Relaxed structures from a DFT study of In on Al's site near the interface of amorphous Al2O3 on bixbyite In2O3(001)

They can include metastable forms and reference structures, such as a clean host or a free molecule. Learned potentials proposed many of the starting structures, and made any amorphous part.

A periodic cell (Al43In49O138), relaxed in r2SCAN:
230
Lattice="10.1571 0 0 0 10.1571 0 0 0 26.5713" pbc="T T T"
O 9.605 3.21 0.036
O 8.808 6.337 0.006
O 6.462 3.999 0.167
O 1.976 4.518 0.291
O 3.881 9.47 0.369
In 2.686 7.766 0.965
In 7.873 2.682 1.138
In 0.09 4.954 1.104
In 0.217 9.834 1.075
In 7.61 7.756 1.156
In 5.289 0.567 1.275
In 2.697 2.782 1.256
In 5.356 5.432 1.283
O 9.319 1.236 2.112
O 6.313 9.09 2.147
O 4.196 4.034 2.244
O 1.204 6.439 2.151
O 4.013 6.793 2.349
O 1.724 9.172 2.42
O 8.734 4.133 2.497
O 6.8 6.342 2.537
O 9.079 8.66 2.479
O 3.659 1.34 2.561
O 6.503 1.735 2.65
O 1.365 3.64 2.695
In 7.832 0.12 3.338
In 2.658 5.249 3.327
In 9.973 2.676 3.696
In 0.486 7.766 3.659
In 5.522 7.764 3.683
In 4.918 2.683 3.777
In 2.662 0.158 4.003
In 7.796 5.23 4.074
O 1.35 1.709 4.839
O 6.444 3.688 4.835
O 9.11 6.816 4.808
O 4.005 8.732 4.762
O 8.742 1.275 4.88
O 3.659 4.147 4.916
O 1.734 6.364 4.889
O 6.793 9.196 4.863
O 6.323 6.446 5.246
O 1.251 9.116 5.217
O 4.097 1.342 5.287
O 9.211 4.037 5.272
In 0.157 0.504 6.232
In 2.687 2.714 6.232
In 7.779 2.704 6.239
In 5.223 4.909 6.249
In 0.162 5.595 6.23
In 2.675 7.786 6.224
In 7.759 7.788 6.217
In 5.231 9.975 6.214
O 6.338 1.373 7.183
O 1.272 4.058 7.208
O 4.103 6.451 7.199
O 9.186 9.128 7.176
O 3.645 9.218 7.543
O 1.72 1.292 7.584
O 9.12 1.737 7.649
O 6.803 4.137 7.561
O 8.736 6.371 7.554
O 6.415 8.762 7.627
O 4.027 3.675 7.677
O 1.342 6.826 7.653
In 7.755 0.178 8.404
In 2.688 5.255 8.438
In 0.504 2.716 8.766
In 5.575 2.718 8.778
In 4.869 7.807 8.753
In 9.955 7.798 8.762
In 2.685 0.181 9.105
In 7.773 5.264 9.094
O 6.423 6.842 9.832
O 6.797 1.299 9.94
O 4.018 1.751 9.926
O 9.121 3.684 9.861
O 1.336 8.775 9.877
O 8.728 9.229 9.929
O 1.72 4.142 9.985
O 3.642 6.396 9.962
O 6.37 4.083 10.302
O 9.199 6.453 10.331
O 4.095 9.169 10.311
O 1.26 1.382 10.354
In 5.196 0.553 11.323
In 2.685 2.7 11.347
In 7.79 2.735 11.271
In 0.144 4.896 11.3
In 5.256 5.626 11.281
In 2.691 7.836 11.291
In 7.732 7.812 11.275
In 0.127 10.017 11.293
O 4.146 4.053 12.169
O 6.288 9.155 12.213
O 1.25 6.445 12.32
O 9.186 1.396 12.356
O 6.426 1.842 12.627
O 8.752 4.141 12.632
O 6.807 6.388 12.6
O 9.105 8.794 12.626
O 1.694 9.211 12.642
O 4.035 6.896 12.68
O 3.632 1.323 12.837
O 1.363 3.669 12.752
In 7.681 0.164 13.402
In 2.745 5.288 13.378
In 0.414 7.757 13.769
In 9.989 2.75 13.91
In 4.931 2.759 13.857
In 5.525 7.767 13.926
In 7.863 5.329 14.149
In 2.572 0.079 14.266
O 3.841 4.275 14.818
O 8.932 7.007 14.834
O 6.999 8.994 14.845
O 4.167 9.057 14.992
O 1.072 1.429 15.059
O 6.72 3.584 15.1
O 8.691 1.154 15.18
O 5.809 1.255 15.186
O 6.089 6.151 15.238
O 2.131 6.301 15.227
O 9.341 4.195 15.32
O 1.119 8.919 15.414
Al 7.258 2.007 15.783
Al 8.05 8.132 15.896
Al 4.778 0.163 16.072
Al 10.155 0.203 16.07
O 3.349 1.192 16.245
Al 6.013 4.756 16.26
Al 3.057 4.943 16.28
O 1.606 3.882 16.386
Al 1.669 7.337 16.632
Al 1.917 2.107 16.709
Al 0.071 4.801 16.692
O 9.169 9.098 16.899
O 4.627 4.106 17.148
O 0.098 6.536 17.174
O 7.101 7.669 17.27
O 7.453 4.899 17.396
O 0.635 1.096 17.512
O 7.333 2.052 17.552
O 2.818 6.13 17.623
O 5.581 9.935 17.56
O 1.475 8.536 17.981
O 9.772 3.947 18.266
Al 7.648 6.399 18.31
Al 9.891 8.161 18.347
O 2.43 2.769 18.45
Al 8.023 3.49 18.371
Al 5.834 8.34 18.5
Al 4.153 3.174 18.565
Al 6.535 0.817 18.718
O 4.127 8.026 18.96
O 6.224 6.708 19.224
Al 0.767 0.717 19.251
Al 1.071 3.598 19.325
Al 2.592 8.724 19.329
O 5.014 1.797 19.394
Al 3.206 6.168 19.402
O 8.927 6.961 19.445
O 6.83 9.394 19.562
O 9.754 9.542 19.59
O 7.014 3.784 19.739
O 4.171 4.5 19.703
O 2.459 0.273 19.759
O 7.736 1.388 20.085
O 0.291 2.198 20.145
O 1.791 4.939 20.182
O 2.015 7.371 20.275
Al 8.244 9.807 20.644
In 5.998 5.433 20.693
Al 3.932 0.979 20.776
Al 6.504 2.505 20.949
O 4.091 6.314 21.218
Al 8.706 6.796 21.276
Al 9.252 2.234 21.537
O 3.078 2.42 21.535
Al 3.71 4.137 21.466
Al 1.727 6.175 21.642
O 5.538 1.166 21.75
O 7.918 8.344 21.785
O 3.709 9.513 21.807
O 5.431 3.825 21.923
O 7.589 5.63 21.933
O 9.2 0.502 22.01
O 10.15 6.149 22.053
O 7.753 2.855 22.171
Al 3.958 7.765 22.233
O 0.122 3.391 22.477
O 2.481 4.645 22.654
Al 1.788 2.856 22.821
O 2.394 7.364 22.899
O 1.472 0.991 22.999
Al 2.925 0.038 23.23
Al 7.013 4.12 23.209
Al 6.984 8.258 23.343
Al 10.149 0.077 23.421
Al 9.967 4.957 23.413
Al 5.748 1.156 23.496
O 5.26 7.681 23.453
O 0.117 8.581 23.984
O 6.912 9.982 23.997
O 4.12 0.937 24.149
O 6.219 2.667 24.246
O 6.167 5.339 24.201
O 8.491 4.604 24.273
O 7.979 7.347 24.454
O 1.621 3.181 24.602
O 0.862 5.884 24.595
Al 1.768 7.71 24.565
O 2.521 9.353 24.674
O 9.477 1.059 24.8
Al 4.853 6.313 24.893
Al 2.323 4.876 25.179
O 4.106 4.558 25.267
Al 7.523 5.78 25.293
Al 7.924 0.337 25.397
Al 9.472 7.759 25.416
O 3.162 6.8 25.462
Al 0.459 2.255 25.583
Al 5.265 3.252 25.604
Al 3.239 0.472 25.774
O 6.036 6.711 26.295
O 0.9 8.074 26.343
O 8.625 9.134 26.322
O 1.598 1.175 26.53
O 4.22 2.002 26.461
O 6.954 1.14 26.561

A periodic cell (Al43In49O138), relaxed in HSE06:
230
Lattice="10.1571 0 0 0 10.1571 0 0 0 26.5713" pbc="T T T"
O 9.585 3.202 0.042
O 8.803 6.346 0.003
O 6.418 3.962 0.209
O 1.953 4.485 0.288
O 3.865 9.475 0.384
In 2.679 7.768 0.974
In 7.861 2.67 1.146
In 0.084 4.935 1.113
In 0.208 9.832 1.092
In 7.615 7.75 1.17
In 5.283 0.559 1.278
In 2.698 2.776 1.268
In 5.357 5.426 1.298
O 9.308 1.229 2.124
O 6.311 9.08 2.15
O 1.194 6.423 2.157
O 4.181 4.037 2.258
O 4.007 6.786 2.348
O 1.711 9.164 2.429
O 8.729 4.122 2.503
O 6.796 6.338 2.544
O 9.074 8.659 2.492
O 3.655 1.335 2.571
O 6.49 1.717 2.656
O 1.361 3.628 2.703
In 7.823 0.117 3.346
In 2.648 5.239 3.333
In 9.969 2.668 3.702
In 0.481 7.755 3.664
In 5.519 7.761 3.686
In 4.91 2.678 3.782
In 2.658 0.151 4.01
In 7.792 5.222 4.079
O 1.345 1.698 4.846
O 6.438 3.682 4.837
O 9.106 6.804 4.812
O 4.003 8.726 4.765
O 8.741 1.272 4.882
O 3.655 4.137 4.923
O 1.728 6.358 4.89
O 6.787 9.187 4.866
O 6.32 6.438 5.245
O 1.251 9.109 5.218
O 4.093 1.335 5.29
O 9.204 4.033 5.273
In 0.153 0.497 6.233
In 2.683 2.706 6.237
In 7.774 2.698 6.24
In 5.217 4.902 6.249
In 0.157 5.587 6.232
In 2.671 7.779 6.224
In 7.754 7.781 6.218
In 5.227 9.969 6.216
O 6.338 1.366 7.182
O 1.27 4.053 7.21
O 4.096 6.444 7.2
O 9.18 9.123 7.173
O 3.642 9.208 7.543
O 1.714 1.287 7.587
O 9.118 1.73 7.644
O 6.797 4.13 7.56
O 8.733 6.367 7.555
O 1.335 6.817 7.649
O 6.408 8.759 7.624
O 4.025 3.671 7.678
In 7.751 0.174 8.4
In 2.683 5.249 8.437
In 4.863 7.801 8.75
In 0.498 2.712 8.764
In 5.573 2.714 8.776
In 9.95 7.793 8.758
In 2.68 0.175 9.104
In 7.769 5.258 9.091
O 6.415 6.833 9.827
O 6.793 1.301 9.931
O 4.016 1.743 9.926
O 9.117 3.681 9.86
O 1.33 8.771 9.875
O 8.726 9.223 9.918
O 1.71 4.138 9.979
O 3.638 6.395 9.957
O 1.258 1.378 10.348
O 6.367 4.08 10.296
O 9.193 6.447 10.323
O 4.086 9.165 10.306
In 5.194 0.549 11.314
In 2.682 2.699 11.341
In 7.782 2.733 11.268
In 0.14 4.894 11.296
In 5.25 5.621 11.274
In 2.688 7.832 11.288
In 7.725 7.808 11.264
In 0.122 10.015 11.281
O 4.136 4.053 12.165
O 6.292 9.158 12.197
O 1.248 6.439 12.328
O 9.177 1.392 12.35
O 6.418 1.834 12.618
O 8.749 4.137 12.623
O 6.8 6.385 12.588
O 9.1 8.795 12.604
O 1.686 9.207 12.632
O 1.357 3.667 12.742
O 4.031 6.889 12.673
O 3.626 1.323 12.831
In 7.677 0.158 13.391
In 2.744 5.283 13.379
In 0.397 7.765 13.749
In 4.923 2.745 13.85
In 9.988 2.743 13.897
In 5.525 7.758 13.915
In 7.86 5.321 14.139
In 2.568 0.068 14.256
O 3.838 4.261 14.813
O 8.926 7 14.809
O 7.002 8.979 14.823
O 1.06 1.412 15.045
O 4.174 9.063 14.964
O 6.714 3.576 15.096
O 8.68 1.143 15.173
O 5.801 1.256 15.186
O 6.097 6.139 15.223
O 2.14 6.277 15.235
O 9.336 4.179 15.303
O 1.111 8.902 15.396
Al 7.253 2 15.78
Al 8.044 8.114 15.882
Al 4.773 0.156 16.062
Al 10.153 0.187 16.057
O 3.337 1.175 16.224
Al 6.004 4.747 16.249
Al 3.047 4.925 16.277
O 1.596 3.861 16.38
Al 1.65 7.302 16.633
Al 1.91 2.089 16.698
Al 0.06 4.779 16.681
O 9.167 9.081 16.883
O 4.618 4.101 17.145
O 0.076 6.512 17.157
O 7.095 7.664 17.263
O 7.437 4.896 17.397
O 0.638 1.073 17.501
O 7.323 2.046 17.55
O 2.796 6.104 17.628
O 5.569 9.932 17.557
O 1.463 8.506 17.977
O 9.759 3.932 18.256
Al 7.646 6.399 18.303
Al 9.877 8.161 18.339
O 2.421 2.755 18.442
Al 8.007 3.485 18.367
Al 5.83 8.337 18.499
Al 4.141 3.168 18.562
Al 6.521 0.818 18.718
O 4.122 8.011 18.949
Al 0.765 0.709 19.244
O 6.237 6.716 19.235
Al 1.062 3.587 19.312
Al 2.588 8.705 19.32
O 5 1.791 19.394
Al 3.182 6.147 19.403
O 8.925 6.961 19.438
O 6.825 9.399 19.553
O 9.745 9.541 19.578
O 7.002 3.775 19.736
O 4.159 4.493 19.7
O 2.453 0.254 19.755
O 7.725 1.385 20.091
O 0.281 2.189 20.134
O 1.778 4.931 20.169
O 2.017 7.36 20.279
Al 8.239 9.806 20.637
In 5.985 5.424 20.68
Al 3.92 0.974 20.78
Al 6.491 2.503 20.953
O 4.081 6.298 21.22
Al 8.695 6.793 21.272
Al 9.238 2.227 21.528
O 3.067 2.413 21.533
Al 3.7 4.131 21.46
Al 1.722 6.164 21.642
O 5.522 1.167 21.754
O 7.911 8.345 21.781
O 3.701 9.507 21.813
O 5.421 3.825 21.916
O 7.569 5.634 21.921
O 9.2 0.497 22.006
O 10.141 6.141 22.044
O 7.742 2.855 22.172
Al 3.948 7.753 22.231
O 0.109 3.382 22.468
O 2.463 4.633 22.639
Al 1.773 2.849 22.815
O 2.388 7.353 22.903
O 1.47 0.986 23.007
Al 2.923 0.033 23.238
Al 7.008 4.126 23.208
Al 6.972 8.266 23.337
Al 10.145 0.079 23.425
Al 9.973 4.95 23.407
O 5.255 7.676 23.445
Al 5.737 1.162 23.498
O 0.118 8.585 23.995
O 6.903 9.988 23.998
O 4.114 0.932 24.157
O 6.205 2.671 24.25
O 6.165 5.338 24.21
O 8.488 4.624 24.262
O 7.973 7.375 24.456
O 1.596 3.181 24.594
O 0.868 5.877 24.589
Al 1.767 7.702 24.571
O 2.522 9.346 24.679
O 9.468 1.056 24.803
Al 4.845 6.301 24.905
Al 2.311 4.864 25.184
O 4.093 4.552 25.26
Al 7.527 5.81 25.275
Al 7.917 0.333 25.401
Al 9.469 7.776 25.425
O 3.159 6.795 25.478
Al 0.449 2.255 25.591
Al 5.25 3.246 25.611
Al 3.227 0.469 25.782
O 6.034 6.691 26.302
O 8.624 9.14 26.339
O 0.898 8.076 26.352
O 1.583 1.174 26.539
O 4.204 1.995 26.468
O 6.947 1.129 26.569

A periodic cell (Al43In49O138, charge -1, net moment 1 μB), relaxed in HSE06:
230
Lattice="10.1571 0 0 0 10.1571 0 0 0 26.5713" pbc="T T T"
O 9.581 3.204 0.031
O 6.424 3.968 0.19
O 1.949 4.473 0.277
O 3.869 9.467 0.37
In 2.675 7.766 0.979
In 7.86 2.669 1.146
In 0.087 4.928 1.123
In 0.209 9.834 1.096
In 7.624 7.748 1.177
In 5.282 0.552 1.279
In 2.701 2.773 1.272
In 5.365 5.425 1.303
O 9.307 1.232 2.115
O 1.197 6.425 2.149
O 6.313 9.077 2.143
O 4.186 4.031 2.25
O 4.01 6.783 2.338
O 1.715 9.164 2.418
O 8.728 4.121 2.496
O 6.803 6.336 2.538
O 9.08 8.66 2.485
O 3.657 1.33 2.562
O 6.491 1.717 2.645
O 1.359 3.633 2.694
In 2.654 5.24 3.339
In 7.824 0.117 3.351
In 9.972 2.668 3.706
In 0.482 7.753 3.668
In 5.518 7.759 3.691
In 4.915 2.675 3.784
In 2.66 0.15 4.012
In 7.794 5.22 4.082
O 1.349 1.698 4.841
O 6.442 3.68 4.836
O 9.106 6.804 4.81
O 4 8.726 4.762
O 8.744 1.27 4.881
O 3.658 4.136 4.92
O 1.728 6.357 4.889
O 6.786 9.188 4.863
O 6.321 6.437 5.241
O 1.249 9.108 5.213
O 4.096 1.336 5.286
O 9.208 4.03 5.269
In 0.155 0.494 6.235
In 2.685 2.706 6.238
In 7.776 2.698 6.243
In 0.158 5.585 6.235
In 2.672 7.779 6.226
In 7.756 7.78 6.22
In 5.228 9.971 6.218
In 5.219 4.904 6.25
O 6.337 1.367 7.189
O 1.271 4.051 7.215
O 4.099 6.445 7.204
O 9.183 9.121 7.18
O 3.644 9.21 7.547
O 1.715 1.286 7.588
O 9.117 1.729 7.648
O 6.797 4.13 7.563
O 8.736 6.365 7.558
O 6.412 8.759 7.627
O 4.024 3.671 7.682
O 1.34 6.817 7.654
In 7.753 0.173 8.402
In 2.685 5.249 8.44
In 4.866 7.801 8.749
In 0.498 2.711 8.764
In 5.572 2.713 8.776
In 9.954 7.792 8.759
In 2.682 0.175 9.103
In 7.77 5.257 9.09
O 6.417 6.832 9.834
O 6.795 1.298 9.942
O 4.018 1.744 9.937
O 9.119 3.681 9.868
O 1.331 8.771 9.885
O 8.726 9.225 9.928
O 1.713 4.139 9.991
O 3.641 6.391 9.968
O 6.368 4.078 10.305
O 9.194 6.449 10.333
O 4.089 9.163 10.313
O 1.259 1.38 10.355
In 5.198 0.546 11.311
In 2.682 2.699 11.342
In 7.784 2.732 11.268
In 0.143 4.896 11.295
In 5.251 5.62 11.273
In 2.688 7.831 11.287
In 7.725 7.808 11.261
In 0.121 10.016 11.279
O 4.141 4.052 12.178
O 6.289 9.154 12.209
O 1.248 6.438 12.34
O 9.181 1.393 12.363
O 6.425 1.832 12.629
O 8.754 4.137 12.632
O 6.799 6.387 12.598
O 9.097 8.797 12.614
O 1.683 9.206 12.642
O 4.03 6.891 12.684
O 3.627 1.325 12.845
O 1.366 3.668 12.757
In 7.68 0.157 13.39
In 2.749 5.284 13.381
In 0.394 7.767 13.747
In 4.925 2.75 13.844
In 9.991 2.745 13.896
In 5.526 7.764 13.911
In 7.862 5.325 14.137
In 2.57 0.068 14.253
O 3.854 4.276 14.825
O 8.928 7.001 14.822
O 6.997 8.988 14.833
O 4.17 9.064 14.978
O 1.063 1.412 15.055
O 6.718 3.58 15.1
O 8.682 1.141 15.184
O 5.795 1.265 15.198
O 6.102 6.151 15.234
O 2.137 6.274 15.243
O 9.337 4.179 15.312
O 1.112 8.898 15.406
Al 7.254 2.002 15.779
Al 8.039 8.118 15.884
Al 4.77 0.161 16.067
Al 10.15 0.188 16.059
O 3.338 1.179 16.247
Al 5.995 4.749 16.242
Al 3.047 4.933 16.281
O 1.6 3.864 16.391
Al 1.649 7.314 16.628
Al 1.906 2.088 16.7
Al 0.064 4.785 16.682
O 9.165 9.081 16.888
O 4.619 4.103 17.154
O 0.081 6.517 17.166
O 7.095 7.671 17.27
O 7.429 4.9 17.398
O 0.632 1.075 17.506
O 7.323 2.048 17.552
O 2.802 6.114 17.631
O 5.571 9.935 17.56
O 1.462 8.512 17.98
O 9.754 3.935 18.256
Al 7.639 6.401 18.304
Al 9.877 8.157 18.337
O 2.416 2.751 18.448
Al 8.002 3.491 18.362
Al 5.828 8.341 18.5
Al 4.136 3.164 18.561
Al 6.522 0.819 18.717
O 4.123 8.025 18.954
Al 0.762 0.706 19.244
O 6.231 6.718 19.235
Al 1.055 3.586 19.309
Al 2.586 8.706 19.322
O 4.999 1.789 19.395
Al 3.172 6.142 19.405
O 8.92 6.96 19.437
O 6.824 9.4 19.556
O 9.744 9.538 19.58
O 6.997 3.773 19.733
O 4.15 4.487 19.702
O 2.449 0.254 19.756
O 7.725 1.385 20.092
O 0.277 2.188 20.131
O 1.766 4.936 20.157
O 2.013 7.36 20.278
Al 8.238 9.803 20.637
In 5.98 5.423 20.678
Al 3.919 0.97 20.779
Al 6.488 2.501 20.95
O 4.077 6.298 21.213
Al 8.691 6.791 21.27
Al 9.232 2.224 21.523
O 3.065 2.408 21.531
Al 3.7 4.122 21.459
Al 1.717 6.163 21.641
O 5.522 1.164 21.751
O 7.909 8.343 21.777
O 3.697 9.506 21.806
O 5.418 3.82 21.911
O 7.567 5.629 21.91
O 9.198 0.495 22.003
O 10.136 6.137 22.04
O 7.739 2.853 22.168
Al 3.944 7.752 22.227
O 0.104 3.381 22.458
O 2.458 4.631 22.623
Al 1.767 2.846 22.809
O 2.383 7.354 22.895
O 1.467 0.982 22.995
Al 2.918 0.03 23.233
Al 7.006 4.122 23.207
Al 6.969 8.265 23.335
Al 10.142 0.077 23.424
Al 9.969 4.946 23.406
O 5.254 7.68 23.433
Al 5.735 1.158 23.497
O 0.112 8.582 23.984
O 6.904 9.988 23.992
O 4.111 0.929 24.148
O 6.2 2.671 24.241
O 6.163 5.342 24.191
O 8.482 4.622 24.256
O 7.971 7.37 24.447
O 1.591 3.18 24.581
O 0.868 5.869 24.575
Al 1.764 7.698 24.57
O 2.52 9.342 24.671
O 9.467 1.059 24.794
Al 4.841 6.287 24.903
O 4.091 4.539 25.24
Al 2.311 4.864 25.181
Al 7.517 5.808 25.276
Al 7.918 0.334 25.399
Al 9.465 7.774 25.422
O 3.155 6.78 25.459
Al 0.451 2.256 25.59
Al 5.249 3.238 25.611
Al 3.226 0.467 25.779
O 6.028 6.683 26.288
O 0.9 8.065 26.334
O 8.625 9.141 26.329
O 1.586 1.171 26.523
O 4.203 1.99 26.459
O 6.94 1.135 26.553
O 8.8 6.347 26.564
